DFT results

reduced-density amorphous InGaZnO₄ (ρ = 5.53 g cm⁻³), O atom (bonded to 1 In, 1 Ga and 2 Zn; 2.68 Å from the defect) at interstitial H (charge -1; as a hydroxyl; nearest metals In at 2.5 Å, Ga at 2.6 Å, In at 2.8 Å, In at 2.8 Å and Zn at 2.9 Å) | HSE06 on r²SCAN geometries (remark: such values missed their lab check; a learned potential made the glass; it may ionize in a larger cell; metals trap two of the electrons, and in HSE06 such forms are almost never as stable as charge +1) | quadrupole coupling C_Q of ¹⁷O 2.21 MHz
SiO₂(101) surface (α-cristobalite) bearing 4.9 OH/nm² as single silanols, reaction O-H* + Mo(NMe2)4 → O-Mo(NMe2)3* + HNMe2 (first ligand exchange), 1.63 nm² supercell | ωB97M-V//r²SCAN+rVV10 (remark: not checked against measurements) | adsorption energy before reaction (negative if bound) -0.92 eV | reaction energy (from the separated reactants to the separated products, at the best site found) -1.08 eV